Computed values

[r2SCAN molecular dynamics] Mo(110), with half a layer of O in threefold hollows (2×1), then modified (added Cl: 7.2 per nm²), recoil ejection of Cl from the surface, chlorine at the very top of the slab, attached through 3 Cl–Mo bonds, recoiling perpendicularly outward, 0 K, 1.12 nm² cell (remark: this method missed its lab check on differences between elements' cohesive energies; the fragment may still share charge with the slab where its flight was stopped): threshold recoil energy = 3.23 eV, recoil threshold in units of the frozen-atom removal energy = 1.06
[LAK on r2SCAN geometries] amorphous In-Ga-Zn oxide (In:Ga:Zn = 1:1:4), In atom (bonded to 6 O; 3.54 Å from the defect) at an O vacancy with one H 3.6 Å away (charge -1; as H on metal; the missing O was bonded to 2 In and 2 Zn; the metals nearest to the vacant site are In at 1.8 Å, In at 2.1 Å, Zn at 2.3 Å, Zn at 2.4 Å and In at 3.5 Å) (remark: such values missed their lab check, which had only other elements; a learned potential made the glass; it may ionize in a larger cell; metals trap two of the electrons, and in HSE06 such forms are almost never as stable as charge +1; the sign means little, as η is near 1): ¹¹⁵In quadrupolar coupling constant C_Q = -191 MHz
[optB88-vdW on rev-vdW-DF2 geometries] clean (-111) surface of monoclinic ZrO2, ordered monolayer of the phosphonic acid C11H23O3P (R-PO(OH)2 → RPO3H* + H*, R = undec-10-enyl, H* on a surface anion) (remark: this kind of calculation missed its lab check; at one density or more, a proton has passed between the heads, so the equation gives their average form; at one density or more, protons moved, so the layer isn't quite the equation's product): surface density that minimises the energy per molecule, of the two values 2.25 and 4.51 = 2.25 molecules/nm²
[r2SCAN+rVV10] bare m-HfO2(-111) surface, surface O atom (bonded to 2 Hf, and to Zr of the adsorbate; 0.1 Å above the adsorbate-free surface's top heavy atom) beside the adsorbed product of the step ZrCp(NMe2)3 → Zr(C5H5)(NMe2)2* + NMe2*, surface concentration Γ = 0.76 nm⁻² (remark: the product may have lower forms): length of the shortest oxygen–hafnium bond = 2.08 angstrom, longest O-Hf bond distance = 2.29 angstrom, O–Zr bond length to the adsorbate = 1.97 angstrom
[HISS] sapphire (Al2O3), N_O–Va_O complex, total magnetization (μB): 1 for q = +2, 0 for q = +1, metastable minimum for q = +2 (remark: such values missed their lab check): photoluminescence linewidth at 0 K for recombination of a conduction-band electron with the defect in charge state +2 = 0.81 eV
[r2SCAN+rVV10 on r2SCAN geometries] an extra Mn atom in amorphous HfSiO4, mean over cells' lowest sites (remark: not checked against measurements; a learned potential made the glass): (3+/2+) defect level above the top of the valence band = 0.67 eV, (2+/0) defect level above the top of the valence band = 3.35 eV
[r2SCAN] NiAl (Pm-3m, cubic), rhenium diffusion by exchange with a vacancy, substitutional on the Ni site, paired with V_Ni (remark: not checked against measurements; activation energies built on it missed their lab check): E_m (3D) = 3.68 eV, maximum saddle-point energy of the dopant-moving jumps, with the lowest dopant–vacancy pair as zero = 3.68 eV
[r2SCAN + harmonic transition-state theory] Si dangling bond back-bonded to two Si and one O near the HfSiO4/Si(001) interface, 0.6 Å into the Si from interface 2, the lower (001) face of Si against HfSiO4, total charge 0, reaction: Si-H → H in one of that atom's back bonds (remark: one path at one site in one model; only H's modes are counted, with one too many at the saddle; no tunnelling; the same calculation in HSE06 missed its lab check): ratio of forward rate constants for H and D, k_f(H)/k_f(D), at 125 °C = 1.3, ratio of forward rate constants for H and D, k_f(H)/k_f(D), at 400 °C = 1.1, reverse H/D kinetic isotope effect at 125 °C = 1.1, reverse H/D kinetic isotope effect at 400 °C = 1.0
[ωB97M-V//ωB97X-D3(BJ)] gas-phase dissociative ionization e⁻ + Co(vtms)(CO)2(NO) → Co(vtms)(CO)(NO) + CO⁺ + 2 e⁻, vtms: vinyltrimethylsilane (remark: not checked against measurements; spin-contaminated): thermodynamic threshold (T = 0 K) = 15.02 eV
[PBEsol] α-cristobalite SiO2(101) with 4.9 single silanols per nm², band of the bend of OH bonded to In and Si (one mode per cell) at the reacting site after the step In-O-H* + HfCl4 → In-O-HfCl3* + HCl (earlier: InMe3 binds at O-H and loses Me as CH4, then H2O replaces the grafted group's Me with OH, releasing CH4 (twice)), 1.6 nm² cell (remark: not checked against measurements; another conformer than in r2SCAN+rVV10; the product may have lower forms): out-of-plane IR intensity per cell = 47 km/mol
[PBEsol] H/Si(100)-(2×1) at 1 ML coverage (one H on each dimerized Si), band of the C-C stretch of CH bonded to two C and Ru (mixed with the bend of CH bonded to two C and Ru; C-C stretch of CH2 bonded to two C; the highest in wavenumber of 3 such; one mode per cell) at the reacting site after the step Si-H* + Ru(EtCp)(dmpd) → Si-Ru(EtCp)* + Hdmpd (dmpd = 2,4-dimethylpentadienyl), 1.2 nm² surface cell (remark: not checked against measurements; the product may have lower forms): out-of-plane IR intensity per cell = 0.5 km/mol
[PBEsol ΔSCF on r2SCAN geometries] wurtzite AlN (P63mc, hexagonal), P_N, charge +4, atom: Al with 4 N at 1.83 to 2.01 Å, 2 Al at 2.55 to 2.56 Å and 1 P at 2.57 Å, 2.6 Å from the defect (remark: such values missed their lab check, which had only other elements; metastable, as the same atoms form a lower defect; an unsure alignment): Al 2p binding energy shift with respect to the pristine bulk = 2.05 eV